Calculated properties

amorphous SiO2 with 4.1 OH per nm², etch step (*O)3Si(OH) + HF(g) → (*O)3SiF + H2O(g) (HF replacing OH, with a neighbouring group of the surface as the proton's relay), at a site where one Si atom starts bonded to O at 1.60, O at 1.63, O at 1.64, O at 1.64 Å, 1.45 nm² cell | transition-state theory on ωB97M-V//r2SCAN+rVV10 with a CCSD(T) cluster correction (remark: r2SCAN+rVV10 missed its lab check on barriers; one patch of a glass that a learned potential made; one site of one small amorphous model; the surface is metastable, as it has a lower form) | log10 of the gas-surface reaction rate per open site in s⁻¹ at 1 Torr and 25 °C, gas phase as the initial state -17.2 | log10 of the gas-surface reaction rate per open site in s⁻¹ at 1 Torr and 250 °C, gas phase as the initial state -9.2 | log10 of the gas-surface reaction rate per open site in s⁻¹ at 1 Torr and 600 °C, gas phase as the initial state -5.0 | log10 of the rate constant (s⁻¹) from the adsorbed state at 25 °C -15.3 | log10 of the rate constant (s⁻¹) from the adsorbed state at 250 °C -3.7 | log10 of the rate constant (s⁻¹) from the adsorbed state at 600 °C 2.4